First-principles data

Compound & Space group & Case & experimental value & Theory & Remark & Result \\
\hline
Ni$_{3}$Al$_{4}$ & C2/m, no. 12 & - & - & RPBE & - & DOS within ~0.2 eV of E$_{F}$ 0.498 states/eV per atom \\
beta-BaCu$_{2}$S$_{2}$ (100) surface & - & d$_{slab}$ = 3.9 Å & - & PBE & doubtful: it includes the strain energy of another functional's geometry & E$_{surf}$ 0.5 J m⁻² \\
antifluorite Li$_{2}$S & Fm-3m, no. 225 & chlorine substituting for sulfur (ClS), 5% Cl doping & - & r2SCAN & doubtful & M$_{tot}$ per cell 0.000 μ_B; highest spin moment of any atom 0.000 μ_B \\
berndtite (SnS$_{2}$) & P-3m1, no. 164 & 2D sheet, layer count 1 & SnS2 (P-3m1): electron affinity 4.2 eV & r2SCAN+D3(BJ) & - & electron affinity (EA) 5.1 eV \\
Pb$_{5}$SSe$_{2}$Te$_{2}$ (010) surface & R3m, no. 160 & d$_{slab}$ = 4.4 Å & - & PBE & - & valence band maximum below the vacuum level 4.7 eV \\
3R-MoS2 & R3m & - & MoS2 (P63/mmc): electron mass 0.85 m_e (approximate, electron-doped surface layer, density of order 1e13 cm-2, ARPES) & non-SCC DFTB+LJ (tight binding) & - & effective mass of electrons 0.90 mₑ \\
Ga$_{5}$Al$_{2}$As$_{7}$ & Cm, no. 8 & neutral arsenic vacancy (VAs) (site 2 of 7), 42 atoms/cell & - & PBEsol & doubtful & M$_{tot}$ per cell 0.331 μ_B; highest spin moment of any atom 0.037 μ_B \\
Pb2HfTiO6 & I4/m & - & - & LDA & - & mean clamped-ion dielectric constant 7.456 \\
L12 PtNi3 & Pm-3m & (111) surface, 8.4 Å film & - & PBE & - & mean NN distance 2.542 Å; height difference between the highest and lowest nuclei in the film 6.346 Å; minimum atomic pair distance r$_{min}$ 2.525 Å \\
GeSi$_{2}$N$_{4}$ & P2$_{1}$/m, no. 11 & - & - & PBE+D3(BJ) & - & calculated energy gap 3.6 eV \\
GaScAl2N4 & Pm & - & - & PET-OMat-S (machine-learned potential) & - & cell volume per atom 12 Å³/atom \\
GaAlO$_{3}$ & R3c, no. 161 & - & - & LDA & doubtful: it includes the strain energy of another functional's geometry & E$_{f}$ -2.9 eV/atom \\
VHfS4 & P2/m & - & - & PBE & - & net magnetization 0.2 μB per atom \\
Cs$_{4}$RhCuC$_{4}$ (11-20) surface & P-3m1, no. 164 & d$_{slab}$ = 8.4 Å & - & LDA & - & calculated energy gap 0.8 eV \\
HfTi$_{2}$Si$_{3}$C$_{6}$ (010) surface & Cm, no. 8 & d$_{slab}$ = 4.8 Å & - & PBE & - & E$_{surf}$ 2.0 J m⁻² \\
Pt$_{2}$Si$_{3}$ & P6$_{3}$/mmc, no. 194 & - & - & PBEsol & - & E$_{f}$ -0.6 eV/atom \\